Computed values

Hf2Zr3C5 (R-3m), (10-10) in-plane biaxial strain of +0.5% by DFT (PBE) => density of states within about 0.2 eV of the Fermi level 0.150 states/eV per atom, energy relative to the unstrained cell 0.984 meV/atom, mean in-plane stress, positive in tension 2.514 GPa
SnSi5 (Imm2), at 1.5 GPa by GFN1-xTB (tight binding) => volume 22.9 Å³ per atom
BiSc2N3 (Immm) by DFT (PBE) => density 7.032 g/cm³, mean distance to the nearest neighbour 2.257 Å, lattice constant a 3.306 Å, lattice constant b 4.805 Å, lattice constant c 10.13 Å, mean distance from the Bi site to its 6 nearest neighbours 2.488 Å
TiO2 (P1) by DFT (PBEsol) => density 1.787 g/cm³, mean distance to the nearest neighbour 1.811 Å, lattice constant a 5.532 Å, lattice constant b 8.047 Å, lattice constant c 8.057 Å, mean distance from the Ti site to its 4 nearest neighbours 1.812 Å; vs experiment: TiO2 (rutile, P42/mnm): density 4.28 g/cm³
WSe3 (P21/c) by DFT (PBEsol) => calculated band gap 0.00 eV
MgZnO2 (R-3m) by DFT (PBEsol) => energy relative to the P-3m1 order -3.259 meV/atom
NaI (Fm-3m), (111) in-plane biaxial strain of -0.5% by AM05 => electron effective mass 0.27 electron masses
Mn3PtCu2Al6 (P2/m), at 4.5 GPa by PET-OMat-S (machine-learned potential) => volume 13.1 Å³ per atom